DFT results

| Formula | Symmetry | Case | Theory | Density of states N(E) averaged over approximately E_F ± 0.4 eV [states/eV per atom] |
|---|---|---|---|---|
| orthorhombic Ga5 Ti3 | Pmmm, #47 | W_Ti center (next to 8 Ga and 4 Ti), site fraction 1/12 | r2SCAN+rVV10 | 0.421 |